Simulation summary

Zn₂AgLa (#62) by PBEsol => DOS within ~0.4 eV of EF 0.687 states/eV per atom
Sr2IrCoSi2 (P-4m2), neutral Ar interstitial, 24-atom cell by LDA => DOS within ~0.4 eV of EF 0.540 states/eV per atom
Ga₂Hf₅C₃ (#2), neutral native hafnium interstitial, 30-site supercell by PBEsol => DOS within ~0.4 eV of EF 0.265 states/eV per atom
beta-dichromium nitride by r2SCAN => DOS within ~0.4 eV of EF 1.022 states/eV per atom
InAuHf (#63), copper dopant on a gold site, substitution level 1/10 by PBEsol => DOS within ~0.4 eV of EF 0.381 states/eV per atom
Cu₃Pd₃Mg₂ (#47), silver dopant on a copper site (next to 4 Cu, 4 Mg and 4 Pd), substitution level 1/12 by TM => DOS within ~0.4 eV of EF 0.254 states/eV per atom
MgRuFeP2 (I-4m2), neutral Ru vacancy, 25-atom cell by LAK => DOS within ~0.4 eV of EF 0.506 states/eV per atom
Mg₁₅Si (#187), neutral magnesium-site vacancy (site 3 of 5), 48-site supercell by r2SCAN (remark: doubtful) => DOS within ~0.4 eV of EF 0.363 states/eV per atom
Cu2PdSiTe4 (I-42m), neutral Cu-on-Si antisite, 32-atom cell by PBEsol => DOS within ~0.4 eV of EF 0.571 states/eV per atom
PdPt₂Fe₈Mn (#6) by PBEsol (remark: not the ground state) => DOS within ~0.4 eV of EF 1.250 states/eV per atom, degree of spin polarisation around EF -24.25 %, highest spin moment of any atom 3.092 μB
In₄AuRh₅ (#123), neutral indium-site vacancy (14-fold site), 40-site supercell by PBEsol => DOS within ~0.4 eV of EF 0.636 states/eV per atom
ThCr2Si2-type Rh₂SrAs₂, antimony dopant on an arsenic site, substitution level 1/10 by HSE06 => DOS within ~0.4 eV of EF 0.424 states/eV per atom
Fe12B5Si (Immm), neutral Si-on-Fe antisite (14-fold site), 36-atom cell by r2SCAN+rVV10 (remark: doubtful: the cells may differ in a second way, such as a distortion that only some of them made, so their differences needn't come from the stated change) => DOS within ~0.4 eV of EF 0.525 states/eV per atom, degree of spin polarisation around EF -33.44 %, total spin moment per cell 52.05 μB, highest spin moment of any atom 2.732 μB
RuMoTa₄C₂N₄ (#8) by HSE06 => DOS within ~0.4 eV of EF 0.262 states/eV per atom
AuPt₆Rh (#123), zinc dopant on a gold site, substitution level 1/4 by PBEsol => DOS within ~0.4 eV of EF 1.381 states/eV per atom
Al₈Cu₃Ru (#221) by r2SCAN+rVV10 => DOS within ~0.4 eV of EF 0.366 states/eV per atom
AlRuTi₆C₄ (#187), neutral titanium-site vacancy (site 3 of 3), 48-site supercell by HSE12s => DOS within ~0.4 eV of EF 0.315 states/eV per atom
MoTaS₃Se (#164) by r2SCAN+SOC => DOS within ~0.4 eV of EF 0.305 states/eV per atom
Mg9GaSn2 (P4/mmm), Al substituting for Sn, 1 in 8 by r2SCAN => DOS within ~0.4 eV of EF 0.363 states/eV per atom
InRh₄NbMg₂ (#123), gallium dopant on an indium site, substitution level 1/4 by r2SCAN => DOS within ~0.4 eV of EF 0.304 states/eV per atom
dinickel silicide (#189) by LDA => DOS within ~0.4 eV of EF 0.440 states/eV per atom
AlTa₂C MAX phase (#194), rhenium dopant on an aluminum site, substitution level 1/8 by r2SCAN+SOC => DOS within ~0.4 eV of EF 0.358 states/eV per atom
FeCo2 (P4/mmm), neutral Co vacancy (next to 4 Co and 4 Fe), 24-atom cell by PBEsol => DOS within ~0.4 eV of EF 0.924 states/eV per atom, degree of spin polarisation around EF -64.19 %, total spin moment per cell 47.28 μB, highest spin moment of any atom 2.745 μB
MoPd12 (Im-3), neutral Mo-on-Pd antisite, 26-atom cell by PBEsol => DOS within ~0.4 eV of EF 1.012 states/eV per atom